Formula; Symmetry; Method; Average volume per atom [A^3/atom]
orthorhombic SiPN; Pnma; optB86b-vdW; 14.2
tetragonal CrMnPt2; P4/mmm; r2SCAN; 14.5
cubic Mg3IrO6; Ia-3; r2SCAN; 10.7
orthorhombic Ti11OsO24; C222; r2SCAN+U; 11.6
cubic CaZnGa4O8; F-43m; HSEsol; 10.8
tetragonal La4Cu2O; I4/mmm; r2SCAN+rVV10; 25.2
orthorhombic CaLuAlO4; Pnma; HSE06; 13.3
NaSr5GeSe5; Pm; r2SCAN; 30.3